Simulation summary

Q: What does r²SCAN+rVV10 give for cubic La₃SiBr₃ [No. 214]?
A: The lightness in the CIE L*a*b* color space is 51, the CIELAB red-green coordinate a* is -2, the colour coordinate b* is -5 and the C*_ab is 6.

Task: estimate the DFT-r2SCAN result for hexagonal SrGa₁₂O₁₉ [No. 186].
Answer: enthalpy of formation -2.17 eV atom⁻¹

Q: What does r²SCAN+rVV10 give for BaSrPdSi [R3m]?
A: The enthalpy of formation is -0.58 eV atom⁻¹.

Q: What does r²SCAN+rVV10 give for Cs2SrBr2Cl2 [I4/mmm]?
A: The electric field gradient (EFG) V_zz at chlorine nuclei is -1.11 ×10²¹ V/m², the asymmetry parameter of the electric field gradient at Cl is 0.92, the modulus of the chlorine nuclear quadrupole coupling e²Qq/h is 2.19 MHz and the highest Cl NQR frequency is 1.24 MHz.

Q: What does DFT-r2SCAN give for the Mössbauer hyperfine parameters of 119Sn in orthorhombic CaZnSn [No. 62]?
A: The Sn isomer shift relative to CaSnO₃ or SnO₂ is 1.78 mm/s, the nuclear quadrupole splitting of Sn is 0.44 mm/s, the electric field gradient (EFG) V_zz at tin nuclei is -4.80 ×10²¹ V/m² and the asymmetry parameter of the electric field gradient at Sn is 0.82.

Q: What does DFT-r2SCAN give for CaP2O6 [Cc]?
A: The 46 component of the elastic stiffness tensor in Voigt notation is -18.0 GPa.

Task: estimate the r²SCAN shifted to the HSE06 gap + spin-orbit coupling result for orthorhombic Cs₂BiBr₅ [No. 62].
Answer: index of refraction along a at a wavelength of 589 nm 2.14, refractive index along the b axis at 589 nm 2.23 and index of refraction for c-polarized light (589 nm) 2.23

Q: What does DFT-r2SCAN give for triclinic CuMgP₂O₇ [No. 2]?
A: The bulk elastic modulus is 66 GPa.

Task: estimate the DFT-r2SCAN result for tetragonal La₅Ag₃ [No. 123].
Answer: calculated band gap E_g 0.00 eV

Task: estimate the DFT-r2SCAN result for monoclinic BaAu(SeO₃)₂ [No. 15].
Answer: mean atoms-in-molecules (AIM) basin volume for Ba 25.3 Å3, mean atoms-in-molecules (AIM) basin volume for Au 22.6 Å3, mean atoms-in-molecules (AIM) basin volume for Se 15.9 Å3 and mean atoms-in-molecules (AIM) basin volume for O 16.2 Å3

Q: What does r²SCAN+rVV10 give for rhombohedral K₅CuP₂ [No. 166]?
A: The m_e* in the ab plane is 0.30 m_0 and the electron effective mass m_e* along the c direction is 0.27 m_0.

Q: What does DFT-r2SCAN give for LiIrB [Fddd]?
A: The electric field gradient (EFG) V_zz at lithium nuclei is 0.27 ×10²¹ V/m², the asymmetry parameter of the electric field gradient at Li is 0.20, the modulus of the lithium nuclear quadrupole coupling e²Qq/h is 0.259 MHz, the highest Li NQR frequency is 0.130 MHz, the electric field gradient (EFG) V_zz at boron nuclei is -1.21 ×10²¹ V/m² and the asymmetry parameter of the electric field gradient at B is 0.95.

Q: What does DFT-r2SCAN give for tetragonal La₂MgIn₅ [No. 139]?
A: The ε_1 at 633 nm is -18 and the imaginary dielectric function ε_2(633 nm) is 22.

Task: estimate the DFT-r2SCAN result for cubic CoRhZnSn [No. 216].
Answer: 3d-projected local density of states at the Fermi level per eV per cobalt atom 0.36, 4d-projected local density of states at the Fermi level per eV per rhodium atom 0.31, 3d-projected local density of states at the Fermi level per eV per zinc atom 0.011, 5s-projected local density of states at the Fermi level per eV per tin atom 0.022 and 5p-projected local density of states at the Fermi level per eV per tin atom 0.23

Q: What does DFT-r2SCAN give for cubic Gd₃Sc₅O₁₂ [No. 230]?
A: The electric field gradient (EFG) V_zz at gadolinium nuclei is 8.30 ×10²¹ V/m², the asymmetry parameter of the electric field gradient at Gd is 0.07, the modulus of the gadolinium nuclear quadrupole coupling e²Qq/h is 255 MHz, the highest Gd NQR frequency is 127 MHz, the electric field gradient (EFG) V_zz at oxygen nuclei is -1.73 ×10²¹ V/m² and the asymmetry parameter of the electric field gradient at O is 0.65.

Task: estimate the DFT-r2SCAN result for tetragonal SmScGe [No. 139].
Answer: interband contribution to ε_2 at 0.5 eV 20, interband contribution to ε_2 at 0.75 eV 16, interband contribution to ε_2 at 1 eV 15, interband contribution to ε_2 at 1.25 eV 15, interband contribution to ε_2 at 1.5 eV 17 and interband contribution to ε_2 at 2 eV 20